DFT results

HfZrO4 (space group Pc), Ge on Hf's site, polar orthorhombic phase, Hf and Zr in alternate (001) planes, charge +1, spin 1/2, about C1 symmetry, nucleus: Zr with 7 O at 2.01 to 2.39 Å, 2.39 Å from the atom with the most spin / DD-PBE0 on HSE06 geometries (remark: the isotropic part lacks core polarization) / b(⁹¹Zr) (axial hf coupling, A∥ = a + 2b): -0.45 MHz
monoclinic ZrO2 (space group P21/c), interstitial O, charge +1, spin 1/2, about C1 symmetry, nucleus: Zr with 7 O at 2.07 to 2.27 Å, 3.25 Å from the atom with the most spin / hybrid DFT (HSE06) (remark: this charge is never the stable one; the isotropic part lacks core polarization) / b(⁹¹Zr) (axial hf coupling, A∥ = a + 2b): -0.34 MHz